Calculations on a surface O atom (bonded to H and Zn; accepting an H bond from O; 0.6 Å above the adsorbate-free surface's top heavy atom) beside intact adsorbed acetic acid on ZnO(0001) (wurtzite, hydroxylated, 5.6 bridging OH/nm²) (coverage = 0.92/nm2) with r2SCAN+rVV10 (remark: the slab has an unscreened polarization field; at best metastable, as a reacted form is lower; a bond of the surface opens) yield a bond length O-H of 0.96 Å, a bond length O-Zn of 1.94 Å and a hydrogen-bond length from H to its acceptor (accepted from O) of 1.47 Å.
With r2SCAN+rVV10, we obtain for an O atom (bonded to H and C, and to Ga of the surface; donating an H bond to O) of intact adsorbed iPrOH on amorphous InGaZnO4 with 6.9 OH per nm² (coverage 0.86 per nm²) (remark: one small patch, and a learned potential made the glass; the surface is metastable, as it has a lower form) a bond length O-H of 0.99 Å, a bond length O-C of 1.45 Å, a bond length O-Ga (to the surface) of 2.11 Å, a hydrogen-bond length from H to its acceptor (donated to O) of 1.65 Å and a height above the adsorbate-free surface's top heavy atom of -0.2 Å.
With r2SCAN+rVV10, we obtain for an O atom (bonded to H and C, and to Si of the surface) of intact adsorbed EtOH on dried a-SiO2 with strained, exposed Si atoms and 1.4 free OH groups per nm² (coverage = 0.69/nm2) (remark: one small patch, and a learned potential made the glass; the surface is metastable, as it has a lower form) a bond length O-H of 0.97 Å, a bond length O-C of 1.48 Å, a bond length O-Si (to the surface) of 1.83 Å and a height above the adsorbate-free surface's top heavy atom of 0.2 Å.
Calculations on a surface O atom (bonded to H and 2 Al, and to Hf of the adsorbate; donating 2 H bonds to O; level with the adsorbate-free surface's top heavy atom) beside the adsorbed product of the step O-H* + HfBr4 → O-HfBr3* + HBr on hydroxylated α-Al2O3(0001), with 15.3 bridging OH per nm² (coverage 0.73 per nm²) with r2SCAN+rVV10 (remark: the product may have lower forms) yield a bond length O-H of 0.99 Å, a shortest bond length O-Al of 1.90 Å, a longest bond length O-Al of 2.04 Å, a bond length O-Hf (to the adsorbate) of 2.19 Å and a shortest hydrogen-bond length from H to its acceptor (donated to O) of 2.06 Å.
With r2SCAN+rVV10, we obtain for a surface O atom (bonded to H and Hf, and to Hf of the adsorbate; level with the adsorbate-free surface's top heavy atom) beside intact adsorbed Hf(NMe2)4 on hydroxylated monoclinic HfO2(-111), with 2.3 terminal OH and 2.3 bridging OH per nm² (coverage 0.76 per nm²) (remark: at best metastable, as a reacted form is lower) a bond length O-H of 0.96 Å, a bond length O-Hf of 2.13 Å and a bond length O-Hf (to the adsorbate) of 2.14 Å.
With r2SCAN+rVV10, we obtain for an O atom (bonded to H and C; donating an H bond to O) of intact adsorbed HCOOH on (2×2)-O/Ru(0001) (0.25 ML, hcp hollow) (coverage = 0.99/nm2) a bond length O-H of 1.01 Å, a bond length O-C of 1.29 Å, a hydrogen-bond length from H to its acceptor (donated to O) of 1.55 Å and a height above the adsorbate-free surface's top heavy atom of 2.2 Å.